First-principles data

| Compound | Space group | Case | Method | Remark | Result |
|---|---|---|---|---|---|
| reaction SiH3N(CH3)2* → N(CH3)2* + SiH3* on Ni-terminated δ-Ni2Si(100) (axes b < a < c) precovered with 2.9 PF3 per nm² | - | 1.05 nm² cell | r2SCAN+rVV10//rev-vdW-DF2 | the same calculation in rev-vdW-DF2 missed its lab check on clean surfaces' barriers; the layer rearranges into a higher form than its reference, and a lower one may exist; an adsorbed state may be short-lived; it may split as it lands | Ea from the adsorbed reactant 0.75 eV |
| the reaction MoCp(CO)2(NO)* → Mo(cyclo[CCHCHCHCH])(CO)2(NO)* + H* on Mo(321) precovered with 10.8 H per nm² | - | 1.67 nm² cell | harmonic transition-state theory on RPBE//rev-vdW-DF2 | may be too fast, as any rise to the separated fragments isn't counted | log₁₀ of the reaction probability per gas-surface collision at 300 °C, without blocking by the layer -10.5 |
| gaseous Pt(OOH)F5 | - | - | PW6B95-D3(BJ)//ωB97X-D3(BJ) | the singlet is spin-contaminated, so the true gap may be twice this; a species has a lower, rearranged form; strong spin-orbit coupling is left out | relative energy of the singlet (triplet taken as zero) 1.8 kJ mol⁻¹ |
| In-Ga-Zn oxide (amorphous, 2:1:2 metal atomic ratio) | - | O atom (bonded to 1 Ga and 2 Zn; 2.87 Å from the defect) at two interstitial H from a split H2 (charge 0; as one H on metal and a hydroxyl; the metals nearest to either H are Zn at 1.6 Å, In at 2.7 Å, In at 2.8 Å, Zn at 2.8 Å and In at 3.1 Å) | r²SCAN | not checked against measurements; a learned potential made the glass; with the core hole its sign may differ | ΔEB(O 1s, initial state) with respect to the pristine-film O average -0.04 eV; initial-state contribution to the O 1s binding energy shift, referenced to the same atom with no defect present -0.08 eV |
| isolated AlN(0001) slab of 7 cation planes built from the P6_3mc wurtzite phase | - | 2×2 cell, with 3 × (OH⁻ added on the positive face and H⁺ added on the negative face), doped with 1 Sc for Al per 33 Å² cell, dopants in the middle layers | r2SCAN+rVV10 | not checked against measurements | average effective coordination number of Sc 4.0; mean distance from Sc to its bonded neighbours 2.024 angstrom; ⟨q_Bader⟩ of Sc 1.85 e; mean change in the vectors of bonds distant from the dopant sites 0.01 angstrom |
| clean Cu(100) | - | O atom (bonded to 4 Cu of the surface) of adsorbed atomic O, coverage 0.99 per nm² | RPBE ΔSCF on r2SCAN+rVV10 geometries | not checked against measurements | EB(O 1s) + Φ(adsorbate-free surface) − EB(O 1s of O bonded to 2 H in gas-phase H2O) -6.16 eV |
| O vacancy with added S near the amorphous HfO2/amorphous InGaZnO4 interface | - | 0.0 Å into the amorphous HfO2 from interface 1 | HISS | one site in one model; a metastable level in HSE06; the glass itself may hold the carrier; the passivant doesn't stay bonded at the defect; the defect moves or rebonds away from this site; includes a wider rearrangement of the stack; the same calculation in HSE06 missed its lab check | thermodynamic transition level ε(+6/+5) relative to the valence band maximum of amorphous InGaZnO4 3.46 eV |
| Si-site-doped SiGe (F-43m) with 7.3×10²⁰ Mn atoms per cm³ (3.12% of that sublattice) | - | ordered alloy, periodic array of neutral dopants, at the undoped r2SCAN lattice, no spin-orbit coupling | LAK on r2SCAN geometries | not checked against measurements; its carriers are neither clearly free nor bound | position of the L conduction-band minimum relative to Ec before doping 0.451 eV; L-valley energy relative to the conduction band edge (doped minus undoped) 0.028 eV |
| cubic boron arsenide | F-43m, #216 | arsenic–silicon complex (As_B–Si_B), in its lowest form at each charge | HSE | not checked against measurements | relaxation volume ΔV_rel of the 0 charge state 30.0 Å3; lower bound over defect orientations of the formation energy change per unit tensile biaxial strain in the (001) plane, defect charge 0 -457 meV/%; (dE_f/dε_∥)_max over orientations, (001) biaxial strain, tension positive, q = 0 -332 meV/%; strain sensitivity of the defect formation energy under [110] uniaxial tensile stress, signed minimum over orientations (q = 0) -234 meV/%; strain derivative of the defect formation energy for uniaxial stress along [110] (tensile strain positive), charge state 0, maximum over defect orientations -118 meV/% |
| protolytic elimination of HI from Hf(OH)2I2 + H2O to form Hf(OH)3I in the gas phase | - | - | ωB97M-V//ωB97X-D3(BJ) | this method missed its lab check on activation energies | ΔH‡ (298 K, singlet path, vs. separated reactants) 19.1 kJ mol⁻¹ |
| Ge,Sn co-doped antipolar orthorhombic Pbca ZrO2 with 6.25% Ge and 6.25% Sn on the cation sites | - | stress-free, one quasi-random Zr28Ge2Sn2O64 cell | r2SCAN+rVV10 | not checked against measurements | smallest pseudocubic lattice constant 5.021 angstrom; intermediate edge length of the pseudocubic cell 5.066 angstrom; largest of the three pseudocubic cell lengths 5.225 angstrom |
| short-circuited W(111)/Hf0.5Zr0.5O2(001)/W(111) capacitor with a polar Pca2_1 film | - | 8 cation planes thick, ordered alloy, bcc W strained to fit the film, abrupt single-domain model, polarization counted from cubic fluorite | PBEsol on r2SCAN+rVV10 geometries | the same calculation in r2SCAN+rVV10 missed its lab check; the electrode is strained by up to 6.7%; includes any change in the interface's bonding | n-type Schottky barrier for P away from the electrode relative to P toward it -0.88 eV |
| intermediate formed when Mo(CH3)3F3 undergoes gas-phase ligand exchange with Al(CH3)3 to yield Mo(CH3)4F2 and Al(CH3)2F | - | singlet, with both the old and the new bonds | r2SCAN-D4//ωB97X-D3(BJ) | not checked against measurements | enthalpy at 298 K with respect to the infinitely separated reactants -82.0 kJ mol⁻¹ |
| single Mn adatom on the Hf(0001) surface | - | - | GGA-PBEsol | - | shortest distance to an Hf atom at the transition state of the lowest-barrier hop 2.62 angstrom; saddle-point height over the outermost atom of the clean surface, lowest-energy hopping path 1.97 angstrom; magnitude of the adatom's Hirshfeld spin moment at the transition state of the lowest-barrier hop 3.78 μB |
| aluminum nitride (AlN) | P6_3mc, #186 | substitutional O on the N site at a perfect basal ⟨a⟩ screw dislocation, Burgers vector 1/3⟨11-20⟩, line along ⟨11-20⟩, core structure: shuffle set, in the middle of a six-membered ring, one defect per 12.4 Å of line | r²SCAN | this method missed its lab check in Si | segregation energy to the dislocation with EF at VBM + 0.28 eV, sign chosen so that positive means attraction 0.60 eV; segregation energy to the dislocation with EF at VBM + 4.6 eV, sign chosen so that positive means attraction 2.80 eV |
| elementary step SiH3N(CH3)2* → SiH2N(CH3)2* + H* on the F-precovered (5.1 per nm²) Si-terminated IrSi(011) surface, axes b < a < c | - | 1.57 nm² cell | harmonic transition-state theory on optB88-vdW//rev-vdW-DF2 | the same calculation in rev-vdW-DF2 missed its lab check on clean surfaces' barriers; any barrier to entering the layer is left out; only an estimate, as no saddle converged; may be too fast, as any rise to the separated fragments isn't counted | log₁₀ of the reaction probability per gas-surface collision at 300 °C, without blocking by the layer 0.0 |
| β-gallium oxide | - | silver atom occupying a gallium lattice site (Ag_Ga), charge +1, spin 1/2, on the Ga site with 6 O at a mean 2.00 Å, about C1 symmetry, nucleus: Ga with 6 O at 1.93 to 2.04 Å, 4.97 Å from the atom with the most spin | HSE | the isotropic part lacks core polarization | A_iso(⁶⁹Ga) -21.5 MHz; ⁶⁹Ga anisotropic hyperfine parameter b (A∥ = a + 2b) 0.58 MHz |
| intermediate minimum along the reaction coordinate for Mo–O scission by H3PO4 in the water-solvated MoO3 model cluster MoO2(OH)-OMoO2OH | - | 1 further explicit water, etchant at 1 mol/L, a path on which the metal first binds the new group; at this point: with the bond whole and a new group other than water on the metal | B3LYP-D4/C-PCM | - | interatomic distance r(Mo-O) for the bond to the departing group 1.924 angstrom |
| wurtzite cadmium sulfide | - | vanadium atom occupying a cadmium lattice site, with the pure elements as reservoirs | r2SCAN+rVV10 with HSE06 band edges | not checked against measurements | energy of defect formation with the Fermi level at the gap centre -0.57 eV; defect charge state q (EF at midgap) 1 e |
| germanium (100) surface, initially bare with p(2×2) buckled dimers, with 9.4 × 10¹⁴ I atoms/cm² adsorbed | - | reaction 1/2 I2(g) → I(surface), 1.28 nm² cell | rev-vdW-DF2//r2SCAN+rVV10 | r2SCAN+rVV10 missed its lab check on metals; a rebuilt layer, which a real surface needn't reach | mean energy of reaction for building up this coverage from zero -1.05 eV; mean differential reaction energy over the coverage step from 7.8 per nm² to this coverage -0.51 eV |
| α-phase Ga2O3 (space group R-3c) with 6.25% of the Ga atoms replaced by Ti (2.6×10²¹ cm⁻³) | - | periodic array of neutral dopants, at the undoped r2SCAN lattice, site symmetry 1, no spin-orbit coupling | LAK on r2SCAN geometries | not checked against measurements; another form is close in energy, and other methods may prefer it | energy shift of the top of the valence band on doping, with the cores of the host atoms lined up -0.042 eV; spectral weight PKm(k) of the valence band edge state 95 %; Ti contribution to the valence band maximum 0.4 %; VBM spin splitting (minority − majority) 0.006 eV; energy shift of the bottom of the conduction band on doping, with the cores of the host atoms lined up 0.215 eV; Bloch spectral weight of the CB edge 94 % |
| splitting of chemisorbed SiHBr2 into adsorbed SiHBr and a bromine adatom on Si-terminated Mo5Si3(110) | - | - | harmonic transition-state theory on rev-vdW-DF2 | this method missed its lab check on barriers | log10(kf/s⁻¹) at 200 °C 4.6; log10(kf/s⁻¹) at 300 °C 6.1; log10(kf/s⁻¹) at 400 °C 7.1; common logarithm of the rate constant of the back reaction in s⁻¹ per site, at 300 °C and unit coverages 2.5 |
| Zn on Hf's site near the interface of amorphous HfO2 on amorphous In3GaZn2O8 | - | 0.9 Å into the amorphous HfO2 from interface 2, at a site bonded to 8 O | HSE | one site in one model | total spin moment in charge state +2 0.00 μB; nearest-neighbor distance of the Zn atom, to O, charge state +2 1.962 angstrom; IAO-based partial atomic charge on Zn at total charge +2 1.51 e |
| (0001)-oriented β-Si3N4 capped with Cl and NH at respective areal densities of 6.0 and 6.0 per nm² | - | etch step (*N)2(*NH)SiCl + HF(g) → (*N)(*NH)SiClF + *NH (HF breaking the Si-N back bond (to *N)), 1.50 nm² cell | r2SCAN+rVV10 | charges from the smooth valence density | net Bader charge on the atoms originating from the gas, with the products adsorbed -0.39 e |
| a-InGaZnO4 (6.9 OH/nm²) | - | gain peak (mostly the O-H stretch of hydrogen-bonded OH bonded to Si) in the infrared difference spectrum (after less before, reacting groups only, field normal to the surface, 20 cm-1 line width) of the step O-SiH2(NEt2)* + H2O → O-SiH2(OH)* + HNEt2 (earlier: SiH2(NEt2)2 binds at O-H and loses NEt2 as HNEt2), 1.2 nm² cell | r2SCAN+rVV10 | such values missed their lab check in r2SCAN+rVV10; one small patch, and a learned potential made the glass; the product may have lower forms | harmonic vibrational frequency 3065 cm^-1 |
| AlCl2F adsorbed on the ZrAl3(110) surface, D0₂₃ structure, Al-terminated | - | - | optB88-vdW//rev-vdW-DF2 | the same calculation in rev-vdW-DF2 missed its lab check | adsorption energy E_ads (negative = bound) -2.30 eV; formation energy taking Al(s), HCl(g), HF(g) and H2(g) as the reference states -5.85 eV |
| a free-standing (001) film of 3 cation layers cut from polar orthorhombic (Pca21) ZrO2 | - | polar axis c, with 1 × (OH⁻ added on the positive face and H⁺ added on the negative face) per 27 Å² cell | r2SCAN on r2SCAN+rVV10 geometries | not checked against measurements; the bare film is only metastable | E(products) − E(reactants) per pair of charges put on the faces when the bare slab takes up H2O -3.233 eV |
| RhCl(CO)2* → RhCl(CO)* + CO* on CH3/Rh(211) (CH3 precoverage = 7.5 nm⁻²) | - | 1.07 nm² cell | harmonic transition-state theory on RPBE//rev-vdW-DF2 | the layer rearranges into a higher form than its reference, and a lower one may exist; may be too fast, as any rise to the separated fragments isn't counted | log₁₀ of the reaction probability per gas-surface collision at 300 °C, without blocking by the layer -19.8 |
| In2O3 in the amorphous phase | - | In atom (bonded to 4 O; to 5 O without the defect; 3.34 Å from the defect) at two interstitial H from a split H2 (charge 0; as one H on metal and a hydroxyl; the metals nearest to either H are In at 1.7 Å, In at 2.7 Å, In at 2.8 Å, In at 2.9 Å and In at 3.2 Å) | r²SCAN | such values missed their lab check, which had only other elements; a learned potential made the glass; includes a lasting rearrangement of the glass | QCC C_Q for In-115 293 MHz; asymmetry ηQ of the quadrupole coupling tensor 0.81 |
| monoclinic HfO2 | P21/c | W on Hf's site next to interstitial H, net spin 2 μB at charge +1 and 1 μB at charge 0, in a metastable form at charge +1 | HISS | the host also self-traps holes; such values missed their lab check | vertical photoluminescence energy for hole capture at charge 0 0.80 eV |
| a bilayer of PtSSe (S-Pt-Se from the bottom) on PtS2 in AbC AcB stacking | - | sites lettered from the bottom, anions in capitals, strained to a common lattice | r2SCAN+rVV10 | not checked against measurements | interlayer separation measured between the facing planes of atoms 2.868 angstrom; Δφ (electrostatic potential in vacuum, above minus below) 806.5 mV; in-plane rigid-layer mode frequency 19.0 cm^-1; out-of-plane rigid-layer mode frequency 28.7 cm^-1; transferred electron density Δn (bottom layer → top layer) -2.78 ×10¹² cm⁻² |
| amorphous Al2O3 on an amorphous In3GaZn2O8 substrate | - | In vacancy with added 2 H (charge -1; 2.0 Å into the amorphous In3GaZn2O8 from the interface; nearest its centre are H at 1.2 Å, H at 1.3 Å and O at 1.9 Å) in a stack | PBEsol on HSE06 geometries | atoms' shifts narrowly missed their lab check; one small model of the interface | defect-induced initial-state Zn 2p binding-energy shift for one atom 3.5 Å from the defect center (higher-valued of 2 site types at that distance) -0.20 eV; O 1s ΔBE due to the defect (initial state, single atom, r = 3.5 Å from the defect centre) -0.30 eV; O 1s ΔBE due to the defect (initial state, single atom, r = 3.7 Å from the defect centre) -0.20 eV; O 1s ΔBE due to the defect (initial state, single atom, r = 3.8 Å from the defect centre) -0.17 eV; In 3d ΔBE due to the defect (initial state, single atom, r = 3.9 Å from the defect centre) -0.14 eV; O 1s ΔBE due to the defect (initial state, single atom, r = 4.0 Å from the defect centre) -0.29 eV |